Computed values

diffusion of the pair of substitutional Cu and a vacancy on Si sites along the coincidence interface of tetragonal MoSi2(110) with Ti-terminated TiN(111), matched at 4:9 surface cells, rotated by 0.1°, TiN strained by 0.9% and 0.6% | RPBE (remark: the same calculation in r2SCAN missed its lab check; an idealized interface) | defect segregation energy, E<sub>seg</sub>, from the MoSi<sub>2</sub> bulk to the boundary (negative for attraction) -1.06 eV